Computed values

| compound | space group | theory | remark | result |
|---|---|---|---|---|
| Zn₃SnTe₄ | P4̄3m, cubic | mBEEF | - | formation energy -0.30 eV/atom |
| Al₄InSbAs₄ | R3m, rhombohedral | PET-OMAD-S (machine-learned potential) | without LO-TO splitting | highest zone-center phonon frequency 362 cm-1 |